With DFT (PBEsol), we obtain for PdTiGe₂ (Pmm2, #25) a total density of states (TDOS) at EF of 0.624 states/eV per atom and a Fermi velocity averaged over the Fermi surface of 3.648 10⁵ m/s.
With DFT (PBE), we obtain for HfSi (Fm3̄m, #225) a total density of states (TDOS) at EF of 0.254 states/eV per atom.
With DFT (PBE), we obtain for Ag₅As (R32, #155) a total density of states (TDOS) at EF of 0.245 states/eV per atom.
With r2SCAN meta-GGA, we obtain for rock-salt ZrC (Fm3̄m, #225) a total density of states (TDOS) at EF of 0.134 states/eV per atom.
With DFT (PBE), we obtain for RuRh (P2/m, #10) (+2.25% biaxial strain in the (010) plane, other dimensions held) a total density of states (TDOS) at EF of 1.199 states/eV per atom, an E_strained − E_unstrained of 27.84 meV per atom and an average in-plane stress (tensile positive) of 13.40 GPa.
With optB88-vdW, we obtain for CSi₇ (Pm, #6) a total density of states (TDOS) at EF of 0.065 states/eV per atom.
With DFT (PBE), we obtain for TaZn₂ (Fd3̄m, #227) (on the lattice of HfZn2) a total density of states (TDOS) at EF of 0.468 states/eV per atom, a shear modulus (VRH average) of 64.08 GPa, a Hill-averaged Young's modulus of 156.2 GPa, a second-order elastic constant C11 of 188.3 GPa, a second-order elastic constant C12 of 44.80 GPa and a second-order elastic constant C44 of 59.42 GPa.
Calculations on simple cubic Sb with DFT (PBEsol) yield a total density of states (TDOS) at EF of 0.468 states/eV per atom, a Fermi velocity averaged over the Fermi surface of 16.29 10⁵ m/s, a shear modulus (VRH average) of 23.73 GPa, a Hill-averaged Young's modulus of 63.47 GPa, a second-order elastic constant C11 of 158.6 GPa and a second-order elastic constant C12 of 18.09 GPa. In the lab, Sb (A7, R-3m) shows a shear modulus of 20.7 GPa. In the lab, Sb (R-3m) shows a Young's modulus of 77.911 GPa (polycrystal).
With WC, we obtain for BaGa2 (P6/mmm) (on the lattice of CaGa2) a total density of states (TDOS) at EF of 1.311 states/eV per atom and a Fermi velocity averaged over the Fermi surface of 2.888 10⁵ m/s.
Calculations on hexagonal Ag₂O (-2% uniaxial strain along [11-20]) with DFT (PBEsol) yield a total density of states (TDOS) at EF of 0.696 states/eV per atom, a Fermi velocity averaged over the Fermi surface of 3.581 10⁵ m/s, an E_strained − E_unstrained of 1.307 meV per atom and a uniaxial tensile stress (negative in compression) of -1.302 GPa.
With PBE+D3(BJ), we obtain for ZrCl₃ (P3̄1m, #162) a total density of states (TDOS) at EF of 0.898 states/eV per atom.
With DFT (PBEsol), we obtain for rock-salt TiC (Fm3̄m, #225) (+3% biaxial strain in the (111) plane) a total density of states (TDOS) at EF of 0.159 states/eV per atom, an E_strained − E_unstrained of 28.20 meV per atom and an average in-plane stress (tensile positive) of 14.81 GPa.